Simulation summary

1. glassy InGaZnO4, O atom (bonded to 2 Ga and 2 Zn; 2.82 Å from the defect) at interstitial H (charge +1; as a hydroxyl; nearest metals Ga at 2.5 Å, Zn at 2.5 Å, Zn at 2.7 Å, Ga at 2.7 Å and Ga at 2.8 Å): DFT-r2SCAN (remark: such values missed their lab check; a learned potential made the glass; includes a lasting rearrangement of the glass) ¹⁷O quadrupolar coupling constant C_Q 4.30 MHz, EFG asymmetry parameter η 0.48